{"compound": "a free-standing (101) film of 8 cation layers cut from polar orthorhombic (Pca21) Hf0.5Zr0.5O2", "system": "polar axis c, Hf and Zr in alternate planes, with 1 × (O replaced by NH) on each face per 37 Å² cell", "method": "r2SCAN+rVV10", "remark": "not checked against measurements", "average Bader charge per cation in cation layer 7 from the P+ surface [e]": 2.63, "average Bader charge per cation in cation layer 8 from the P+ surface [e]": 2.56}
{"compound": "a free-standing (011) film of 8 cation layers cut from antipolar orthorhombic (Pbca) ZrO2", "system": "indexed on a 10.1 × 5.3 × 5.1 Å cell, with 3 H2O taken up on each face per 74 Å² cell", "method": "r2SCAN+rVV10", "remark": "not checked against measurements; sensitive to the arrangement of H", "average Bader charge on the cations of cation plane 7, counting from the surface of higher vacuum energy [e]": 2.68, "average Bader charge on the cations of cation plane 8, counting from the surface of higher vacuum energy [e]": 2.66}
{"compound": "a free-standing (101) film of 8 cation layers cut from polar orthorhombic (Pca21) HfO2", "system": "polar axis c, at -3% biaxial strain, with 1 × (OH⁻ added on the positive face and H⁺ added on the negative face) per 34 Å² cell", "method": "r2SCAN+rVV10", "remark": "not checked against measurements", "average Bader charge per cation in cation layer 7 from the P+ surface [e]": 2.64, "average Bader charge per cation in cation layer 8 from the P+ surface [e]": 2.59}